Calculated properties

| formula | space group | method | result |
|---|---|---|---|
| Ba₈RhPdAg₂ | P2/m, monoclinic | DFT-r2SCAN | resistivity–mean free path product along the worst axis 64.0 ×10⁻¹⁶ Ω m² |
| Mo2MnSnN | P4/mmm | DFT-r2SCAN | resistivity–mean free path product along the worst axis 12.8 ×10⁻¹⁶ Ω m²; spin polarization P of the electric current 17 % |
| La4Cu3Al | Pmm2 | DFT-r2SCAN | resistivity–mean free path product along the worst axis 87.0 ×10⁻¹⁶ Ω m² |
| Hf₅ZrN₆ | C2/m, monoclinic | DFT-r2SCAN | resistivity–mean free path product along the worst axis 8.81 ×10⁻¹⁶ Ω m² |